Compound & Symmetry & Functional & Result \\
\hline
Cu2Au6Zn & P42/mnm & DFT-r2SCAN & V/N 15.8 Å³ per atom \\
monoclinic BaMo$_2$O$_{12}$P$_2$ & P2$_1$/c & DFT-r2SCAN & pressure derivative of the band gap 54.3 meV/GPa; calculated V(dE_g/dV) -3.17 eV; calculated volume deformation potential of the minimum direct band gap -2.94 eV; bulk modulus (K) 58.5 GPa \\
Cu4Zn8In & I4/mmm & DFT-r2SCAN & lightness (L*) 92; CIELAB a* 1; CIELAB yellow-blue coordinate b* 0.00; C* (CIELAB color) 1 \\
orthorhombic Sn$_4$Ag$_4$Ba$_3$ & Immm & DFT-r2SCAN & spectral width of the hyperbolic regime 0.00 eV; average interband ε₂ between 800 and 2500 nm 21 \\
monoclinic Ga$_2$CuCaBa$_2$F$_{14}$ & C2/c & DFT-r2SCAN & enthalpy of formation -3.39 eV/atom \\
orthorhombic In$_2$CoLa & Cmcm & DFT-r2SCAN & B$_0$ 71 GPa \\
Sc2Mo & P4/nmm & DFT-r2SCAN & Fermi-level DOS projected onto Sc 3d orbitals (per eV per Sc atom) 0.75; Fermi-level DOS projected onto Mo 4d orbitals (per eV per Mo atom) 0.45 \\
SmFe2Ge2 & I4/mmm & DFT-r2SCAN & number of electrons in occupied 4p states per Ge atom 3.2; occupied Ge 4p band center relative to the Fermi level -3.22 eV \\
BaB4O6F2 & Cc & r2SCAN with spin–orbit coupling & hole-band spin splitting 0.00 meV; spin-splitting energy ΔE (CB) 0.00 meV \\
La4PdSe2S & P2/m & r2SCAN+rVV10 & ε″ (interband, 0.5 eV) 39; ε″ (interband, 0.75 eV) 27; ε″ (interband, 1 eV) 19; ε″ (interband, 1.25 eV) 14; ε″ (interband, 1.5 eV) 11; ε″ (interband, 2 eV) 4.0 \\
monoclinic Pt$_4$Pd$_3$Zr$_2$ & C2/m & DFT-r2SCAN & Fermi-level DOS projected onto Zr 4d orbitals (per eV per Zr atom) 0.68; Fermi-level DOS projected onto Pd 4d orbitals (per eV per Pd atom) 0.29; Fermi-level DOS projected onto Pt 5d orbitals (per eV per Pt atom) 0.36 \\
monoclinic PtLiK$_3$O$_4$ & C2/c & DFT-r2SCAN & V/N 16.2 Å³ per atom \\